r2SCAN+rVV10 run on R-3m PtCoO2(11-20) on Fm-3m TaC(100) finished: work of separation = 2.26 J/m², shortest distance across = 2.15 Å, contact potential = 1.26 eV
r2SCAN+rVV10 run on Cr(110)/rhombohedral trifluoride-structured AlF3(10−10) interface (remark: this method failed a lab check: a work of adhesion's change between two substrates) finished: work of separation = 1.04 J/m², work of adhesion (at most twice the metal's surface energy) = 1.04 J/m², contact angle = 132 degrees
r2SCAN+rVV10 run on BiOBr(001) (P4/nmm) grown on BaSrTi2O6(110) (I4mm) [perovskite (100)] finished: work of separation = 0.47 J/m², shortest distance across = 2.89 Å, interface dipole = -0.75 eV
r2SCAN+rVV10 run on Tl(0001) (P6_3/mmc) grown on SiO2(001) (P4_12_12) (remark: this method failed a lab check: work of separation) finished: work of separation = 1.21 J/m²
r2SCAN+rVV10 run on P63/mmc Ti3Al(20-21) on Pnnm RuAs2(010) (remark: this method failed a lab check: work of separation) finished: work of separation = 3.44 J/m²
r2SCAN+rVV10 run on P21/m NbSe3(10-1) on Pnma Pt3Ge2(100) finished: work of separation = 1.10 J/m², shortest distance across = 2.52 Å, contact potential = -0.28 eV
r2SCAN+rVV10 run on Re(0001)/wurtzite-structured AlN(11−20) interface (remark: this method failed its lab check) finished: work of separation = 2.29 J/m², work of adhesion (at most twice the metal's surface energy) = 2.29 J/m², contact angle = 107 degrees
r2SCAN+rVV10 run on BiGaO3(010) (Pcca) grown on SnNb2O6(100) (C2/c) finished: work of separation = 1.35 J/m², shortest distance across = 2.11 Å, interface dipole = -1.13 eV
r2SCAN+rVV10 run on TaSi2(10-10) (P6_422) grown on ScAl3(110) (Pm-3m) finished: work of separation = 2.99 J/m², shortest distance across = 2.44 Å, contact potential = 0.20 eV
r2SCAN+rVV10 run on Ti2GaN(0001) (P6_3/mmc) grown on LaRu2(111) (Fd-3m) finished: work of separation = 3.42 J/m², shortest distance across = 2.45 Å, contact potential = 2.84 eV
r2SCAN+rVV10 run on NiAl(110)/rhombohedral perovskite-structured LaAlO3(10−10) interface (remark: this method failed a lab check: a work of adhesion's change between two substrates) finished: work of separation = 0.92 J/m², work of adhesion (at most twice the metal's surface energy) = 0.92 J/m², contact angle = 123 degrees
r2SCAN+rVV10 run on R-3c Ga2O3(0001) on P-3m1 MgBr2(0001) finished: work of separation = 0.30 J/m², shortest distance across = 2.90 Å, interface dipole = 0.44 eV